Al2CrS4 [P-1] | r2SCAN meta-GGA | Pugh's ductility index (B/G) 1.70 | compressional wave velocity 6.34 km/s | shear-wave speed c_s 3.64 km/s | average sound speed v_avg 4.04 km/s | Debye characteristic temperature 461 K | amorphous limit of the lattice thermal conductivity 1.1 W m⁻¹ K⁻¹